{"formula": "Ta2WMo2S10", "case": "sheet", "xc": "r2SCAN meta-GGA", "lattice constant a [Å]": 3.260, "lattice constant b [Å]": 14.22, "height between the outermost atoms [Å]": 3.109}
{"formula": "MoTi4C4(0 0 1) surface", "sg": "I4/m, no. 87", "case": "film thickness 8.6 Å", "xc": "r²SCAN+SOC", "surface energy [J/m2]": 1.75}
{"formula": "CoMn3V2Si2", "sg": "R3m, no. 160", "case": "substitutional Ni on the Co site, 1 of 4 replaced", "xc": "HSE06 hybrid DFT", "density of states within about 0.4 eV of the Fermi level [states/eV per atom]": 0.261}
{"formula": "CrRh7", "sg": "Fm-3m", "case": "neutral Rh vacancy (next to 2 Cr and 10 Rh), 32-atom cell", "xc": "DFT (PBEsol)", "density of states within about 0.4 eV of the Fermi level [states/eV per atom]": 1.180, "spin polarisation near the Fermi level [%]": 14.35, "net spin moment of the cell [μB]": 6.962, "largest spin moment on one atom [μB]": 2.311}
{"formula": "Nb2SrBa3O9", "sg": "P-3m1, no. 164", "case": "substitutional Na on the Ba site (12-fold site), 1 of 9 replaced", "xc": "mBEEF", "remark": "doubtful: it includes the strain energy of another functional's geometry", "substitution energy [eV]": 5.34}
{"formula": "Ag4Ti", "sg": "C2/m, no. 12", "xc": "r2SCAN meta-GGA", "density of states within about 0.4 eV of the Fermi level [states/eV per atom]": 0.709}
{"formula": "Sn3Ba4GeO12", "sg": "P1, no. 1", "xc": "HSE06 hybrid DFT", "volume [Å³/atom]": 18.4}
{"formula": "Ba3RuO5", "sg": "Immm", "xc": "HSE06 hybrid DFT", "net moment [μB/atom]": 0.04}
{"formula": "GaIn7Se6S2", "sg": "P3m1, no. 156", "xc": "DD-r²SCANH", "calculated widest gap near the Fermi level [eV]": 1.556, "calculated gap between filled and empty levels [eV]": 1.556}
{"formula": "Ge8S3Te5", "sg": "Pm", "xc": "DFT (PBEsol)", "lattice constant a [Å]": 4.176, "lattice constant b [Å]": 4.024, "lattice constant c [Å]": 23.00}
{"formula": "TaN", "sg": "I41md, no. 109", "case": "substitutional O on the N site, 1 of 18 replaced", "lab value": "undoped TaN (ε, hexagonal B35): band gap 0 eV (a metal, no gap)", "xc": "HSE06 hybrid DFT", "remark": "doubtful: the k-points may have missed a band edge, or a crossing of bands", "calculated widest gap near the Fermi level [eV]": 1.001, "calculated gap between filled and empty levels [eV]": 0.000}
{"formula": "Mo3N2", "sg": "C2/c, no. 15", "case": "neutral Mo-site vacancy, supercell of 30 atoms", "xc": "HSE06 hybrid DFT", "density of states within about 0.4 eV of the Fermi level [states/eV per atom]": 0.405}
{"formula": "Al4Cu3AgLa2", "sg": "P-4m2, no. 115", "xc": "r²SCAN+SOC", "density of states within about 0.4 eV of the Fermi level [states/eV per atom]": 0.597}
{"formula": "wurtzite GaP", "case": "substitutional Re on the Ga site, 12.5% Re-doped", "xc": "DFT-LDA", "calculated gap between filled and empty levels [eV]": 0.000}
{"formula": "Al2MnFe", "sg": "P4/mmm, no. 123", "case": "substitutional Zn on the Fe site, 1 of 8 replaced", "xc": "GAM", "remark": "doubtful: the result may owe much to the strain of another method's geometry", "net spin moment of the cell [μB]": 38.89, "largest spin moment on one atom [μB]": 3.498}
{"formula": "Pt2ScSi2", "sg": "P4/nmm, no. 129", "case": "substitutional Ta on the Sc site, 1 of 8 replaced", "xc": "r2SCAN meta-GGA", "lattice constant a [Å]": 3.870, "lattice constant c [Å]": 10.70, "mean distance from the doped site to its 16 nearest neighbours [Å]": 3.147, "change in volume per atom [%]": -0.911}